First-principles data

crystal, case, method, remark, result
gas-phase reaction MoOF4 + Si(OSiH3)3 → MoF4 + Si(O)(OSiH3)3, "second reactant: a molecular model of an E′ centre, which is a threefold Si with an unpaired electron; surface modeled: silica", ωB97X-D3(BJ), "the pair has a much lower bound form, so the molecule may stay on the site instead", molar reaction entropy ΔrS at T = 298 K and p = 1 bar 39.6 J/(mol K); zero-point energy correction to the reaction enthalpy -5.1 kJ mol⁻¹
θ-aluminum(III) oxide, "O vacancy, O site type: 3 × Al at mean 1.83 Å, spin polarization 0 μB at q = +2 and 1 μB at q = +1", DFT-r2SCAN, one charge is never the lowest (negative U), mass-weighted structural difference ΔQ = (Σ mi ΔR_i²)^½ between charge states +2 and +1 6.47 amu^½ Å; maximum ionic displacement between the +2 and +1 charge states 1.14 angstrom
the transition state of the gas-phase ligand exchange ReF6 + Al(C2H5)3 → Re(C2H5)F5 + Al(C2H5)2F, doublet path, ωB97X-D3(BJ), -, length of the forming Al–F bond 2.00 angstrom; Mayer bond index for the forming Al-F bond 0.29
In₂O₃ in the amorphous state, "In atom (bonded to 6 O; 3.30 Å from the defect) at interstitial H (charge -1; as H on metal; nearest metals In at 1.8 Å, In at 2.0 Å, In at 2.9 Å, In at 3.1 Å and In at 3.1 Å)", DFT-r2SCAN, "not checked against measurements; a learned potential made the glass; usually not the lowest form at this charge; includes a lasting rearrangement of the glass; without the cell's charged background, about 0.2 eV higher per unit of positive charge; with the core hole its sign may differ", initial-state chemical shift of the In 1s binding energy from its mean in the defect-free film 0.03 eV; initial-state ΔBE(In 1s) vs. the same atom without the defect 0.23 eV